- Mg31BeSe32 [P-43m, no. 215], element: Be: r2SCAN, harmonic square root of the one-axis MSD of beryllium atoms at 298 K calculated with the r²SCAN functional 0.118 Å